DFT results

Compound & Symmetry & System & Functional & Remark & Result \\
\hline
InP & F-43m & Ge on In's site at the P core of the 30° Shockley partial, Burgers vector 1/6⟨112⟩, line along ⟨110⟩, glide plane (111), core structure: glide set, with its core atoms paired along the line, one defect per 16.7 Å of line & DFT-r2SCAN & not checked against measurements; includes the potential of a charged line, which depends on the cell & transition level above the bulk valence band (+1/-1, at the core) 0.79 eV \\
SiC & F-43m & substitutional Al on the Si site at a perfect screw dislocation, Burgers vector 1/2⟨110⟩, line along ⟨110⟩, core structure: glide set, reconstructed with a double period, one defect per 12.3 Å of line & DFT-r2SCAN & not checked against measurements & transition level above the bulk valence band (+1/0, at the core) 0.42 eV; transition level above the bulk valence band (0/-1, at the core) 0.62 eV \\